wurtzite-structure GaN containing 8.33 at.% beryllium and 8.33 at.% tin relative to total cations (zero stress, one Ga40Be4Sn4N48 special quasirandom structure (SQS)) was studied in r2SCAN+rVV10 (remark: not checked against measurements), where its piezoelectrically stiffened longitudinal sound velocity along the c axis equals 7.97 km s⁻¹. Within r2SCAN, the Ru vacancy on the Ru/Si-terminated (211) surface of CsCl-type RuSi (without surface reconstruction) (remark: this method missed its lab check on pure metals' adatoms; may include the magnetism of the slab's underside; uses lower magnetic states in which it wasn't relaxed; this ideal face wouldn't be stable in equilibrium) is found to have an activation energy for migration along [01-1] of 2.07 eV.